First-principles data

With r2SCAN meta-GGA, we obtain for monoclinic N1 S2 Se3 Y6 (C2/m) an Y 4d PDOS per atom integrated over occupied states of 1.9, an occupied Y 4d band centre relative to EF of -3.37 eV, a N 2p PDOS per atom integrated over occupied states of 4.1, an occupied N 2p band centre relative to EF of -4.07 eV, a Se 4p PDOS per atom integrated over occupied states of 4.7 and an occupied Se 4p band centre relative to EF of -4.66 eV.
Calculations on tetragonal La5 Pd1 Se4 (I4/mmm) with r2SCAN+rVV10 yield a Se 4p PDOS per atom integrated over occupied states of 4.4 and an occupied Se 4p band centre relative to EF of -4.37 eV.